Within DFT-LDA, Ta substituting for Hg in HgO [P3221] (16.7% Ta) is found to have a computed gap between filled and empty levels of 0.000 eV. A Ga-for-Sn substitution in monoclinic zirconium titanium tin sulfide ZrTi2SnS8 [P2/m, monoclinic] (1/4 substitution) was studied in vdW-DF-cx (remark: doubtful: it includes the strain energy of another functional's geometry), where its substitution energy equals -0.2 eV. Within HSE06 hybrid DFT, an As-for-Bi substitution (site 1 of 3) in monoclinic La6SbBi5 [C2/m, monoclinic] (1/15 substitution) is found to have a substitution energy of -0.8 eV. MnRu3Ir2 [P2/m] was studied in r2SCAN meta-GGA, where its magnetic moment equals 0.3 μB/atom. An isolated sheet of zirconium tin selenide ZrSn2Se6 was studied in r2SCAN meta-GGA, where its electron affinity equals 5.8 eV. Within r2SCAN meta-GGA, the (110) surface of PtGe2 [Pnnm] (4.2 Å film) is found to have a work function of 5.1 eV. Within DFT-LDA, the (010) surface of SnSi8C [Cm] (3.7 Å film) (remark: doubtful: it includes the strain energy of another functional's geometry) is found to have a surface energy of 1.1 J/m2. A Re-for-Sc substitution in orthorhombic yttrium scandate [Pnma, orthorhombic] (1/8 substitution) was studied in DFT (PBEsol), where its net spin moment of the cell equals 2 μB. The (110) facet of orthorhombic lithium cyanide [Pnma, orthorhombic] (10.1 Å thick layer) was studied in HSE06 hybrid DFT, where its computed band gap equals 7.1 eV. An Al-for-Sn substitution in orthorhombic lead tin telluride PbSnTe2 [Amm2, orthorhombic] (1/6 substitution) was studied in DFT-LDA (remark: doubtful: it includes the strain energy of another functional's geometry), where its substitution energy equals 0.3 eV. orthorhombic Ti-Cu-Al-Pt compound Ti4Cu2AlPt3 [Amm2, orthorhombic] was studied in r2SCAN meta-GGA, where its density of states within about 0.4 eV of the Fermi level equals 0.893 states/eV per atom. The (11-20) surface of Mn2Fe5Co [P3m1] (4.9 Å film) was studied in DFT (PBEsol) (remark: doubtful), where its computed band gap equals 0.0 eV.